{"compound": "triclinic C20H20Cl2MnN4O2", "space_group": "P-1", "method": "r2SCAN with spin–orbit coupling", "magnetic anisotropy constant K [MJ/m³]": 0.0031, "magnetocrystalline anisotropy energy [meV per magnetic atom]": 0.0092}
{"compound": "CdSnP0.75As1.25", "space_group": "I-42d", "system": "chemically disordered alloy", "method": "HSE06", "calculated E_gap [eV]": 0.60}
{"compound": "orthorhombic Au1 Ca1 Si1", "space_group": "Pnma", "method": "r²SCAN", "Au quadrupolar coupling magnitude [MHz]": 240, "frequency of the uppermost Au NQR line [MHz]": 121}
{"compound": "orthorhombic Au1 In2 Sr1", "space_group": "Cmcm", "method": "r²SCAN", "gold electric field gradient (Vzz) [×10²¹ V/m²]": -6.65, "quadrupole asymmetry parameter for gold": 0.11}